Simulation summary

compound & case & method & ⁹Be hyperfine eigenvalue with the smallest magnitude [MHz] & intermediate-magnitude principal ⁹Be hyperfine value [MHz] & largest-magnitude principal ⁹Be hyperfine value [MHz] \\
\hline
4H-SiC & Be$_{Si}$-P$_{Si}$, 4H polytype, charge 0, spin 1/2, on the hexagonal site of Si and the quasi-cubic site of Si, about C1 symmetry, nucleus: Be with 3 C at 1.81 to 1.87 Å, part of the defect, 2.28 Å from the atom with the most spin & HSE06 & 0.04 & 4.48 & 4.63 \\